KBaTaS4 (P21/m) was studied in r²SCAN+rVV10 shifted to the HSE06 gap, where its direct optical absorption onset E<sub>onset</sub> at 1 μm⁻¹ equals 3.75 eV, its calculated absorption onset energy minus bandgap equals 0.27 eV, its direct optical absorption onset E<sub>onset</sub> at 10 μm⁻¹ equals 3.93 eV, its absorption coefficient at 589 nm from direct transitions equals 0.00 per μm and its η<sub>max</sub> of an ideal 0.5 μm thick solar cell (direct transitions only) equals 0.5 %. CuV<sub>2</sub>Te<sub>2</sub>O<sub>10</sub> (P-1) was studied in r²SCAN shifted to the HSE06 gap, where its direct optical absorption onset E<sub>onset</sub> at 1 μm⁻¹ equals 3.04 eV, its calculated absorption onset energy minus bandgap equals 0.05 eV, its direct optical absorption onset E<sub>onset</sub> at 10 μm⁻¹ equals 3.45 eV, its absorption coefficient at 589 nm from direct transitions equals 0.00 per μm and its η<sub>max</sub> of an ideal 0.5 μm thick solar cell (direct transitions only) equals 3.3 %. Within r²SCAN+U+rVV10 shifted to the HSE06 gap, TlFeCl<sub>5</sub> (P-1) is found to have a direct optical absorption onset E<sub>onset</sub> at 1 μm⁻¹ of 2.94 eV, a calculated absorption onset energy minus bandgap of 0.18 eV, a direct optical absorption onset E<sub>onset</sub> at 10 μm⁻¹ of 3.04 eV, an absorption coefficient at 589 nm from direct transitions of 0.00 per μm and a η<sub>max</sub> of an ideal 0.5 μm thick solar cell (direct transitions only) of 4.9 %. magnesium manganite (P2<sub>1</sub>) was studied in r²SCAN+U shifted to the HSE06 gap, where its direct optical absorption onset E<sub>onset</sub> at 1 μm⁻¹ equals 2.86 eV, its calculated absorption onset energy minus bandgap equals 0.10 eV, its direct optical absorption onset E<sub>onset</sub> at 10 μm⁻¹ equals 3.11 eV, its absorption coefficient at 589 nm from direct transitions equals 0.00 per μm and its η<sub>max</sub> of an ideal 0.5 μm thick solar cell (direct transitions only) equals 6.1 %. Within r²SCAN shifted to the HSE06 gap, LaAg(CO<sub>3</sub>)<sub>2</sub> (C2/c) is found to have a direct optical absorption onset E<sub>onset</sub> at 1 μm⁻¹ of 5.51 eV, a calculated absorption onset energy minus bandgap of 0.55 eV, a direct optical absorption onset E<sub>onset</sub> at 10 μm⁻¹ of 6.70 eV, an absorption coefficient at 589 nm from direct transitions of 0.00 per μm and a η<sub>max</sub> of an ideal 0.5 μm thick solar cell (direct transitions only) of 0.0 %. CaSb2O4 (P42/mbc) was studied in r²SCAN shifted to the HSE06 gap, where its direct optical absorption onset E<sub>onset</sub> at 1 μm⁻¹ equals 4.08 eV, its calculated absorption onset energy minus bandgap equals 0.48 eV, its direct optical absorption onset E<sub>onset</sub> at 10 μm⁻¹ equals 4.43 eV, its absorption coefficient at 589 nm from direct transitions equals 0.00 per μm and its η<sub>max</sub> of an ideal 0.5 μm thick solar cell (direct transitions only) equals 0.0 %. Ac<sub>2</sub>ZnTiO<sub>6</sub> (P4mm) was studied in r²SCAN shifted to the HSE06 gap, where its direct optical absorption onset E<sub>onset</sub> at 1 μm⁻¹ equals 4.63 eV, its calculated absorption onset energy minus bandgap equals 1.01 eV, its direct optical absorption onset E<sub>onset</sub> at 10 μm⁻¹ equals 5.04 eV, its absorption coefficient at 589 nm from direct transitions equals 0.00 per μm and its η<sub>max</sub> of an ideal 0.5 μm thick solar cell (direct transitions only) equals 0.0 %. KLiI<sub>2</sub> (Cmcm) was studied in r²SCAN+rVV10 shifted to the HSE06 gap, where its direct optical absorption onset E<sub>onset</sub> at 1 μm⁻¹ equals 5.02 eV, its calculated absorption onset energy minus bandgap equals 0.13 eV, its direct optical absorption onset E<sub>onset</sub> at 10 μm⁻¹ equals 5.88 eV, its absorption coefficient at 589 nm from direct transitions equals 0.00 per μm and its η<sub>max</sub> of an ideal 0.5 μm thick solar cell (direct transitions only) equals 0.0 %. GaMoF6 (R-3) was studied in r²SCAN+U shifted to the HSE06 gap, where its direct optical absorption onset E<sub>onset</sub> at 1 μm⁻¹ equals 4.76 eV, its calculated absorption onset energy minus bandgap equals 0.42 eV, its direct optical absorption onset E<sub>onset</sub> at 10 μm⁻¹ equals 7.94 eV, its absorption coefficient at 589 nm from direct transitions equals 0.00 per μm and its η<sub>max</sub> of an ideal 0.5 μm thick solar cell (direct transitions only) equals 0.0 %. Within r²SCAN shifted to the HSE06 gap, Mg<sub>4</sub>Nb<sub>2</sub>O<sub>9</sub> (P-3c1) is found to have a direct optical absorption onset E<sub>onset</sub> at 1 μm⁻¹ of 5.32 eV, a calculated absorption onset energy minus bandgap of 0.04 eV, a direct optical absorption onset E<sub>onset</sub> at 10 μm⁻¹ of 5.91 eV, an absorption coefficient at 589 nm from direct transitions of 0.00 per μm and a η<sub>max</sub> of an ideal 0.5 μm thick solar cell (direct transitions only) of 0.0 %. La<sub>2</sub>Ti<sub>4</sub>O<sub>11</sub> (C2/c) was studied in r²SCAN shifted to the HSE06 gap, where its direct optical absorption onset E<sub>onset</sub> at 1 μm⁻¹ equals 4.93 eV, its calculated absorption onset energy minus bandgap equals 0.06 eV, its direct optical absorption onset E<sub>onset</sub> at 10 μm⁻¹ equals 5.10 eV, its absorption coefficient at 589 nm from direct transitions equals 0.00 per μm and its η<sub>max</sub> of an ideal 0.5 μm thick solar cell (direct transitions only) equals 0.0 %. Within r²SCAN shifted to the HSE06 gap, BaNb<sub>4</sub>O<sub>11</sub> (P6<sub>3</sub>22) is found to have a direct optical absorption onset E<sub>onset</sub> at 1 μm⁻¹ of 4.30 eV, a calculated absorption onset energy minus bandgap of 0.17 eV, a direct optical absorption onset E<sub>onset</sub> at 10 μm⁻¹ of 4.45 eV, an absorption coefficient at 589 nm from direct transitions of 0.00 per μm and a η<sub>max</sub> of an ideal 0.5 μm thick solar cell (direct transitions only) of 0.0 %. Ga2HfCl6 (P-31m) was studied in r²SCAN+rVV10 shifted to the HSE06 gap, where its direct optical absorption onset E<sub>onset</sub> at 1 μm⁻¹ equals 3.82 eV, its calculated absorption onset energy minus bandgap equals 0.04 eV, its direct optical absorption onset E<sub>onset</sub> at 10 μm⁻¹ equals 3.94 eV, its absorption coefficient at 589 nm from direct transitions equals 0.00 per μm and its η<sub>max</sub> of an ideal 0.5 μm thick solar cell (direct transitions only) equals 0.2 %. Ca<sub>2</sub>BN<sub>2</sub>Br (R-3m) was studied in r²SCAN shifted to the HSE06 gap, where its direct optical absorption onset E<sub>onset</sub> at 1 μm⁻¹ equals 5.23 eV, its calculated absorption onset energy minus bandgap equals 1.06 eV, its direct optical absorption onset E<sub>onset</sub> at 10 μm⁻¹ equals 5.67 eV, its absorption coefficient at 589 nm from direct transitions equals 0.00 per μm and its η<sub>max</sub> of an ideal 0.5 μm thick solar cell (direct transitions only) equals 0.0 %. CaGa2(SeO3)4 (P-1) was studied in r²SCAN shifted to the HSE06 gap, where its direct optical absorption onset E<sub>onset</sub> at 1 μm⁻¹ equals 5.72 eV, its calculated absorption onset energy minus bandgap equals 0.03 eV, its direct optical absorption onset E<sub>onset</sub> at 10 μm⁻¹ equals 5.88 eV, its absorption coefficient at 589 nm from direct transitions equals 0.00 per μm and its η<sub>max</sub> of an ideal 0.5 μm thick solar cell (direct transitions only) equals 0.0 %. Within r²SCAN shifted to the HSE06 gap, KNH2SO3 (Pbcm) is found to have a direct optical absorption onset E<sub>onset</sub> at 1 μm⁻¹ of 8.27 eV, a calculated absorption onset energy minus bandgap of 1.13 eV, a direct optical absorption onset E<sub>onset</sub> at 10 μm⁻¹ of 9.08 eV, an absorption coefficient at 589 nm from direct transitions of 0.00 per μm and a η<sub>max</sub> of an ideal 0.5 μm thick solar cell (direct transitions only) of 0.0 %. Within r²SCAN shifted to the HSE06 gap, potassium trimolybdate (C2/c) is found to have a direct optical absorption onset E<sub>onset</sub> at 1 μm⁻¹ of 4.99 eV, a calculated absorption onset energy minus bandgap of 0.14 eV, a direct optical absorption onset E<sub>onset</sub> at 10 μm⁻¹ of 5.12 eV, an absorption coefficient at 589 nm from direct transitions of 0.00 per μm and a η<sub>max</sub> of an ideal 0.5 μm thick solar cell (direct transitions only) of 0.0 %. Rb<sub>2</sub>MoOF<sub>5</sub> (I4mm) was studied in r²SCAN+U shifted to the HSE06 gap, where its direct optical absorption onset E<sub>onset</sub> at 1 μm⁻¹ equals 5.75 eV, its calculated absorption onset energy minus bandgap equals 2.44 eV, its direct optical absorption onset E<sub>onset</sub> at 10 μm⁻¹ equals 5.86 eV, its absorption coefficient at 589 nm from direct transitions equals 0.00 per μm and its η<sub>max</sub> of an ideal 0.5 μm thick solar cell (direct transitions only) equals 0.1 %. Within r²SCAN+rVV10 shifted to the HSE06 gap, Sr<sub>2</sub>PaCl<sub>8</sub> (C2/m) is found to have a direct optical absorption onset E<sub>onset</sub> at 1 μm⁻¹ of 4.66 eV, a calculated absorption onset energy minus bandgap of 1.34 eV, a direct optical absorption onset E<sub>onset</sub> at 10 μm⁻¹ of 6.46 eV, an absorption coefficient at 589 nm from direct transitions of 0.00 per μm and a η<sub>max</sub> of an ideal 0.5 μm thick solar cell (direct transitions only) of 0.3 %. Within r²SCAN+rVV10 shifted to the HSE06 gap, C<sub>10</sub>H<sub>18</sub>O<sub>7</sub> (P2<sub>1</sub>) is found to have a direct optical absorption onset E<sub>onset</sub> at 1 μm⁻¹ of 6.98 eV, a calculated absorption onset energy minus bandgap of 0.34 eV, a direct optical absorption onset E<sub>onset</sub> at 10 μm⁻¹ of 7.88 eV, an absorption coefficient at 589 nm from direct transitions of 0.00 per μm and a η<sub>max</sub> of an ideal 0.5 μm thick solar cell (direct transitions only) of 0.0 %. Within r²SCAN shifted to the HSE06 gap, gadolinium iodate (P2<sub>1</sub>/c) is found to have a direct optical absorption onset E<sub>onset</sub> at 1 μm⁻¹ of 5.06 eV, a calculated absorption onset energy minus bandgap of 0.07 eV, a direct optical absorption onset E<sub>onset</sub> at 10 μm⁻¹ of 5.21 eV, an absorption coefficient at 589 nm from direct transitions of 0.00 per μm and a η<sub>max</sub> of an ideal 0.5 μm thick solar cell (direct transitions only) of 0.0 %. Within r²SCAN shifted to the HSE06 gap, LiCuF<sub>4</sub> (P2<sub>1</sub>/c) is found to have a direct optical absorption onset E<sub>onset</sub> at 1 μm⁻¹ of 3.46 eV, a calculated absorption onset energy minus bandgap of 0.18 eV, a direct optical absorption onset E<sub>onset</sub> at 10 μm⁻¹ of 3.46 eV, an absorption coefficient at 589 nm from direct transitions of 0.00 per μm and a η<sub>max</sub> of an ideal 0.5 μm thick solar cell (direct transitions only) of 1.4 %. C6H12O12·2H2O (P-1) was studied in r²SCAN+rVV10 shifted to the HSE06 gap, where its direct optical absorption onset E<sub>onset</sub> at 1 μm⁻¹ equals 8.01 eV, its calculated absorption onset energy minus bandgap equals 1.16 eV, its direct optical absorption onset E<sub>onset</sub> at 10 μm⁻¹ equals 8.98 eV, its absorption coefficient at 589 nm from direct transitions equals 0.00 per μm and its η<sub>max</sub> of an ideal 0.5 μm thick solar cell (direct transitions only) equals 0.0 %. Within r²SCAN+rVV10 shifted to the HSE06 gap, C12H11N3O5 (P21) is found to have a direct optical absorption onset E<sub>onset</sub> at 1 μm⁻¹ of 3.22 eV, a calculated absorption onset energy minus bandgap of 0.13 eV, a direct optical absorption onset E<sub>onset</sub> at 10 μm⁻¹ of 3.29 eV, an absorption coefficient at 589 nm from direct transitions of 0.00 per μm and a η<sub>max</sub> of an ideal 0.5 μm thick solar cell (direct transitions only) of 2.4 %.